We ran GGA-PBEsol on LaRhNiSi2 (P4/nmm) and found that its DOS near E$_F$ (about ±0.2 eV) is 0.416 states/eV per atom. When TlNO2 (P3121) is calculated with vdW-DF (remark: doubtful), the reciprocal of the direction-averaged inverse hole effective mass is 7.090 mₑ. When a 2D sheet of triclinic AgBSe$_2$ (#2) (1 layer) is calculated with HSE06+D3, the avg. NN distance r$_{NN}$ is 2.079 Å, the thickness d from the bottommost to the topmost atom is 3.221 Å, the cell parameter a is 4.508 Å and the lattice parameter b is 7.296 Å. We ran LDA on Sn$_{Si}$ in orthorhombic Au$_2$MgScSi$_2$ (#38) (1 in 8) and found that its DOS near E$_F$ (about ±0.4 eV) is 0.315 states/eV per atom.